compound & space group & functional & result \\
\hline
K2Li2Th3P4 & R-3m & r2SCAN+rVV10 & density 5.15 g/cm³; E_hull (compound itself excluded from the hull) 37 meV atom⁻¹; atomisation energy per atom 4.64 eV atom⁻¹; DOS at the Fermi level 0.49 per eV per atom \\
MgCd2TeO6 & R3 & r²SCAN & density 6.74 g/cm³; E_hull (compound itself excluded from the hull) 14 meV atom⁻¹; atomisation energy per atom 3.96 eV atom⁻¹ \\
MgZnGe & F-43m & r²SCAN & density 4.85 g/cm³; E_hull (compound itself excluded from the hull) 92 meV atom⁻¹; atomisation energy per atom 2.44 eV atom⁻¹; DOS at the Fermi level 0.14 per eV per atom \\
Cs2TeSeS & Cm & r²SCAN & density 4.36 g/cm³; E_hull (compound itself excluded from the hull) 30 meV atom⁻¹; atomisation energy per atom 2.81 eV atom⁻¹ \\